DFT results

According to r2SCAN+rVV10, HfTi2O6 in C2/m has a V/N of 11.4 A^3/atom.